| Compound | Case | Theory | Remark | Wave number (harmonic) [cm-1] |
|---|---|---|---|---|
| a-SiO2 with 4.1 surface OH sites per nm² | band of the rock of CH3 bonded to C (mixed with the N-C stretch of CH2 bonded to C and N; C-C stretch of CH3 bonded to C; the lower in wavenumber of 2 such; one mode per cell) at the reacting site before the step O-H* + (O)2Hf(NEtMe)2* → (O)3Hf(NEtMe)* + HNEtMe (earlier: Hf(NEtMe)4 binds at O-H and loses NEtMe as HNEtMe, then the grafted group loses NEtMe as HNEtMe to another O-H), 1.5 nm² supercell | GGA-PBEsol | such values missed their lab check in r2SCAN+rVV10; one small patch, and a learned potential made the glass | 863 |
| (-111) facet of monoclinic HfO2 hydroxylated to 2.3 terminal and 2.3 bridging OH sites per nm² | band of the bend of OH bonded to Hf and Mo (the higher in wavenumber of 2 such; one mode per cell) at the reacting site after the step O-MoF5* + H2O → O-MoF4(OH)* + HF (earlier: MoF6 binds at O-H and loses F as HF), 1.3 nm² supercell | GGA-PBEsol | such values missed their lab check in r2SCAN+rVV10; other bonds also changed, which the equation doesn't show; the product may have lower forms | 915 |